Simulation summary

| formula | space group | theory | mean atomic volume [Å^3/atom] |
|---|---|---|---|
| Li2CaF4 | I4/mmm | r2SCAN | 10.4 |